## magnesium metagermanate ilmenite, -0.5% uniaxial strain along [0001]
PET-OMat-S (machine-learned potential) results
isotropic average of the lattice thermal conductivity tensor at 300 K: 12.29 W/m-K
in-plane (⊥ c) lattice thermal conductivity at 300 K: 13.23 W/m-K
lattice thermal conductivity in the c direction at 300 K: 10.40 W/m-K
directionally averaged lattice thermal conductivity at 300 K without isotope scattering: 12.58 W/m-K

## In4BiSb3 (P-43m)
r²SCAN results
isotropic average of the lattice thermal conductivity tensor at 300 K: 7.344 W/m-K
directionally averaged lattice thermal conductivity at 300 K without isotope scattering: 7.357 W/m-K

## stannite Cu2HgSiTe4
r²SCAN results
remark: doubtful
isotropic average of the lattice thermal conductivity tensor at 300 K: 2.689 W/m-K
in-plane (⊥ c) lattice thermal conductivity at 300 K: 2.885 W/m-K
directionally averaged lattice thermal conductivity at 300 K without isotope scattering: 2.719 W/m-K

## wurtzite magnesium telluride
r²SCAN results
isotropic average of the lattice thermal conductivity tensor at 300 K: 16.53 W/m-K
in-plane (⊥ c) lattice thermal conductivity at 300 K: 15.70 W/m-K
lattice thermal conductivity in the c direction at 300 K: 18.18 W/m-K
directionally averaged lattice thermal conductivity at 300 K without isotope scattering: 17.50 W/m-K